DFT results

compound; space group; case; functional; remark; result; experiment
tungstenite (WS2); P63/mmc, no. 194; vacancy–vacancy defect pair (v_W–v_S); hybrid DFT (HSE06); a lower state of v_S–v_W(-1) may be missing; "trap level Et − Ev (0/-) 0.43 eV; trap depth Ec − Et (0/-) 1.08 eV; trap level Et − Ev (-/2-) 0.89 eV; trap depth Ec − Et (-/2-) 0.61 eV"; -
ScHf2Fe3(100); P4/mmm, no. 123; outermost layer a half layer of Fe, subsurface ScHf2; DFT (r2SCAN); -; E_vac − EF 3.75 eV; -
Ba2P2S6; P21/c, no. 14; S-site Cl (Cl_S), site 4e at 0.14 0.21 0.96; DD-RSH-CAM; further charges may be stable; "trap level Et − Ev (+/-) 2.58 eV; trap depth Ec − Et (+/-) 2.50 eV"; -
MgGa2SiAs4; I-42m, no. 121; missing As atom (v_As), in the growth that favours it most; r²SCAN with HSE06 band edges; -; midgap formation energy 2.72 eV; -
Tl3Ni2F7; Cmmm, no. 65; -; r²SCAN+U+rVV10; -; magnetization M 0.00 μB per atom; -
AcBi3S6; P21/m, no. 11; missing S atom (v_S), site 2e at 0.1 0.25 0.93; r²SCAN+rVV10 with HSE06 band edges; further charges may be stable; "trap level Et − Ev (2+/0) 1.11 eV; trap depth Ec − Et (2+/0) 0.93 eV"; -
InP0.244Sb0.756; F-43m, no. 216; random-alloy phase; r²SCAN+rVV10; -; "average In–P nearest-neighbor distance 2.60 Å; average In–Sb nearest-neighbor distance 2.81 Å"; -
YScO3; Pnma; N on O's site, site 8d at 0.19 0.57 0.69; r²SCAN with HSE06 band edges; -; "trap level Et − Ev (0/-) 2.09 eV; trap depth Ec − Et (0/-) 4.24 eV"; -
B-type Y2O3(100); -; outermost layer a half layer of O, subsurface YO, from the bulk band edges; hybrid DFT (HSE06); -; VBM depth below vacuum 7.21 eV; -
NbCoB2; Pnma; (101) surface, ending in 2 Co over 2 B; DFT (r2SCAN); -; outward displacement of the outermost Co atoms relative to the slab centre -0.01 Å; -
MgSnSb2; I-42d, no. 122; Sn-site Fe (Fe_Sn), in the growth that favours it most; r²SCAN+rVV10 with HSE06 band edges; -; "defect formation energy of the 0 charge state for EF at the valence band edge 1.87 eV; defect formation energy of the -1 charge state for EF at the valence band edge 2.01 eV; defect formation energy of the -2 charge state for EF at the valence band edge 2.94 eV; defect formation energy of the -3 charge state for EF at the valence band edge 4.54 eV"; -
thiospinel CoRh2S4; Fd-3m; (311) surface, ending in Rh over 3 S, from the bulk band edges; hybrid DFT (HSE06); -; VBM depth below vacuum 5.94 eV; -
La0.5Dy1.5O3; Ia-3, no. 206; random-alloy phase; DFT (r2SCAN); -; "mixing enthalpy ΔH_mix 20.0 meV per atom; mixing enthalpy interaction parameter 0.267 eV per shared site; volumetric mass density 7.64 g/cm^3; deviation from Vegard's law, (V − V_Vegard)/V_Vegard -0.1 %"; -
NdFe4Sb12; Im-3; (111) surface, ending in NdSb3 (out of NdSb6) over 3 Sb, 3 Fe (out of 4 Fe) and 3 Sb; DFT (r2SCAN); -; E_vac − EF 4.37 eV; -
Ge2TeSe; R3m, no. 160; Se-site F (F_Se), in the growth that favours it most; r²SCAN+rVV10 with HSE06 band edges; -; "defect formation energy of the +1 charge state for EF at the valence band edge 1.34 eV; defect formation energy of the 0 charge state for EF at the valence band edge 1.37 eV; defect formation energy of the -1 charge state for EF at the valence band edge 1.55 eV"; -
γ-Ca2SiO4; Pnma; -; DFT (r2SCAN); -; "energy above the hull (EAH) 0.0 meV per atom; energy of cohesion 6.21 eV per atom; volumetric mass density 2.98 g/cm^3"; density 2.97 g/cm³ (γ (shannonite))
Mg2CdSe3; Cc, no. 9; neutral missing Se atom (v_Se), site 4a at 0.37 0.09 0.12, Se-rich; r²SCAN+rVV10; -; "unrelaxed formation energy E_f 4.33 eV; change in net magnetic moment 0.0 Bohr magnetons"; -
VNi4P16(001); C2/c, no. 15; outermost layer a half layer of V, subsurface P; DFT (r2SCAN); -; mean in-plane tensile surface stress 0.6 N/m; -
ZnSc2S4 thiospinel; -; Zn antisite on the Sc site (Zn_Sc); DD-RSH-CAM; further charges may be stable; "trap level Et − Ev (+/-) 0.32 eV; trap depth Ec − Et (+/-) 1.71 eV"; -
Cd0.625V0.375S; P63mc, no. 186; random-alloy phase; r²SCAN+rVV10; -; atomic volume 23.2 Å3/atom; -
IrPS; P213, no. 198; S-site F (F_S); r²SCAN with HSE06 band edges; -; "zero-phonon energy for hole capture at a centre of charge 0 1.97 eV; reorganization energy for hole capture by the q = 0 defect 0.03 eV; free-to-bound emission peak (radiative hole capture, initial q = 0) 1.94 eV; emission bandwidth at 300 K for hole capture by a center of charge 0 0.09 eV"; -
parkerite (Ni3Bi2S2); -; (111) slab, outermost layer a half layer of Ni, subsurface S; DFT (r2SCAN); -; surface energy 0.58 J/m2; -
YB3O6; Ibam, no. 72; missing B atom (v_B), site 4b at 0.5 0 0.25; r²SCAN with HSE06 band edges; further charges may be stable; "zero-phonon line energy E_ZPL for capture of an electron by the defect with charge -2 3.71 eV; relaxation energy E_rel (electron capture, initial charge -2) 1.41 eV; average phonon energy ⟨ħω⟩ for electron trapping at a defect of charge -2 94 meV; configuration-coordinate crossing-point barrier for electron capture by the -2 charge state 0.94 eV; luminescence peak if a centre of charge -2 captures an electron radiatively 2.30 eV; spectral width of the emission at T = 300 K (e⁻ capture, initial q = -2) 0.88 eV"; -
HfO2; -; Au migration by the interstitial mechanism, polar orthorhombic, charge -1; RPA+ on r²SCAN's orbitals; "In r2SCAN a form with the displaced host atom further from the guest, or the host further rearranged, lies up to 0.1 eV below the lowest compact form; this method missed its lab check"; [0 0 1] migration barrier 1.36 eV; -